{"compound": "HfPt2", "system": "(101) film, about 13 Å thick ({301} on the underlying tetragonal axes), with Pd for the outermost Pt", "method": "HISS+SOC", "calculated band gap [eV]": 0.0}
{"compound": "InGaAl3Sb5(010) surface", "space_group": "Imm2", "system": "t_film = 4.4 Å", "method": "HSE06", "mean distance to the nearest neighbour [Å]": 2.633, "distance between the film's outermost nuclei [Å]": 3.332, "shortest distance between two atoms [Å]": 2.603}
{"compound": "Cr8N", "space_group": "P42/mnm", "system": "neutral N vacancy, 36-atom cell", "method": "PBEsol+DMFT", "largest lasting moment of a d shell in the paramagnet [μB]": 0.377, "largest instantaneous moment of a d shell [μB]": 2.049}
{"compound": "VMo7", "space_group": "P4/mmm", "system": "W substituting for Mo (site 2 of 4), 1 in 28", "method": "PBEsol", "density of states within about 0.4 eV of the Fermi level [states/eV per atom]": 0.562}
{"compound": "Nb5Ga4", "space_group": "P63/mcm", "method": "rev-vdW-DF2", "density of states within about 0.4 eV of the Fermi level [states/eV per atom]": 0.492}
{"compound": "Mn2CrGeS6", "space_group": "R3", "system": "neutral V_Mn (site 1 of 2), 30-atom supercell", "method": "PBEsol+DMFT", "largest lasting moment of a d shell in the paramagnet [μB]": 4.036, "largest instantaneous moment of a d shell [μB]": 4.144}
{"compound": "trichromium dicarbide (Cr3C2)", "space_group": "Cmcm", "method": "HSE06", "density of states within about 0.4 eV of the Fermi level [states/eV per atom]": 0.455}
{"compound": "Li4Ba2SrCaP4", "space_group": "C2/m", "method": "LDA", "remark": "doubtful: it includes the strain energy of another functional's geometry", "formation energy [eV per atom]": -1.0}
{"compound": "FrNa2P", "space_group": "Pmmn", "method": "DD-RSH-CAM", "calculated widest gap near the Fermi level [eV]": 0.827, "calculated gap between filled and empty levels [eV]": 0.827}
{"compound": "Ta3Ni4", "space_group": "I4/mmm", "method": "MACE-MPA-0 (machine-learned potential)", "remark": "without LO-TO splitting", "highest zone-center phonon [cm⁻¹]": 187}
{"compound": "Cu2HgSiSTe3", "space_group": "Cm", "system": "In_Hg, substituted fraction x = 1/4", "method": "PET-OMAD-S (machine-learned potential)", "substitution energy [eV]": 0.0}
{"compound": "ScInGaN3", "space_group": "P3m1", "system": "neutral Sc vacancy (site 1 of 2), 36-atom cell, from the pure elements", "method": "SevenNet-0+D3(BJ) (machine-learned potential)", "formation energy [eV]": 8.9}
{"compound": "In2GaN3", "space_group": "R3", "system": "neutral V_Ga (site 1 of 2), vs. pure elements, 24 atoms/cell", "method": "SevenNet-0+D3(BJ) (machine-learned potential)", "formation energy [eV]": 7.5}
{"compound": "Hf3Cu4Si2", "space_group": "P-62m", "system": "neutral Hf_Cu (12-fold site), 27-atom supercell", "method": "r²SCAN+SOC", "density of states within about 0.4 eV of the Fermi level [states/eV per atom]": 0.421}
{"compound": "Ba2Au3Zn4Sn", "space_group": "P-4m2", "system": "neutral C interstitial, 30-atom cell, from the pure elements", "method": "BEEF-vdW", "remark": "doubtful: it includes the strain energy of another functional's geometry", "formation energy [eV]": 2.8}
{"compound": "La5InSe4", "space_group": "I4/m", "method": "r2SCAN", "calculated band gap [eV]": 0.0}
{"compound": "Au2Sb", "space_group": "P63/mmc", "method": "rVV10", "remark": "doubtful: it includes the strain energy of another functional's geometry", "formation energy [eV per atom]": 0.0}
{"compound": "Na6CoSe4", "space_group": "P63mc", "method": "HSE06", "calculated widest gap near the Fermi level [eV]": 2.593, "calculated gap between filled and empty levels [eV]": 2.593, "largest spin moment on one atom [μB]": 2.532}
{"compound": "KV5S8", "space_group": "C2/m", "system": "neutral V vacancy (site 1 of 3), 28-atom cell, from the pure elements", "method": "PET-OMat-S (machine-learned potential)", "formation energy [eV]": 2.5}
{"compound": "HfTiNiSi2(100) surface", "space_group": "I-4m2", "system": "t_film = 7.6 Å", "method": "r²SCAN+rVV10", "work function [eV]": 4.1}
{"compound": "CsK2CoO2", "space_group": "I4/mmm", "method": "PBE0-1/3", "calculated widest gap near the Fermi level [eV]": 3.742, "calculated gap between filled and empty levels [eV]": 3.742, "largest spin moment on one atom [μB]": 1.918}
{"compound": "2H-copper aluminum dioxide", "space_group": "P63/mmc", "system": "Sb_Cu, substituted fraction x = 1/8", "method": "HSE06", "calculated gap between filled and empty levels [eV]": 0.000}
{"compound": "beta1-Cu3Al", "space_group": "Fm-3m", "system": "Au substituting for Cu (next to 8 Cu), 1 in 24", "method": "PBEsol", "density of states within about 0.4 eV of the Fermi level [states/eV per atom]": 0.274}
{"compound": "MgHgS2(010) surface", "space_group": "Pna21", "system": "t_film = 8.1 Å", "method": "AM05", "electron affinity [eV]": 3.9}
{"compound": "Pb3SnSe2Te2", "space_group": "P4mm", "system": "neutral Sn_Pb (site 2 of 3), vs. pure elements, 32 atoms/cell", "method": "r²SCAN+rVV10", "formation energy [eV]": 0.5}
{"compound": "TaCoSi", "space_group": "Pnma", "system": "neutral Co-on-Si antisite, 24-atom cell, from the pure elements", "method": "PBEsol", "formation energy [eV]": 2.3}
{"compound": "Cs2SrMnBr6", "space_group": "P-3m1", "system": "neutral Li_i, 30-atom supercell", "method": "HSE06", "calculated widest gap near the Fermi level [eV]": 2.426, "calculated gap between filled and empty levels [eV]": 1.171, "net spin moment of the cell [μB]": 14, "largest spin moment on one atom [μB]": 4.662}
{"compound": "TiAuAl", "space_group": "I4mm", "method": "rVV10+SOC", "remark": "doubtful: it includes the strain energy of another functional's geometry", "formation energy [eV per atom]": -0.4}
{"compound": "Ta6VFe(100) surface", "space_group": "I4/mmm", "system": "t_film = 4.5 Å", "method": "r2SCAN", "surface energy [J/m²]": 2.6}
{"compound": "Hf3NbMn8", "space_group": "P3m1", "system": "V substituting for Hf (next to 1 Hf, 12 Mn and 3 Nb), 1 in 9", "method": "PBEsol", "density of states within about 0.4 eV of the Fermi level [states/eV per atom]": 1.366, "spin polarisation near the Fermi level [%]": 3.52, "largest spin moment on one atom [μB]": 0.474}
{"compound": "PdTl2Br6", "space_group": "Fm-3m", "method": "mTASK", "remark": "doubtful", "hole mass (harmonic mean over directions) [m_e]": 1.400}
{"compound": "Fe2Al(100) surface", "space_group": "I4/mmm", "system": "t_film = 4.3 Å", "method": "r2SCAN", "density of states within about 0.2 eV of the Fermi level [states/eV per atom]": 0.450, "spin polarisation near the Fermi level [%]": -6.03, "largest spin moment on one atom [μB]": 3.022}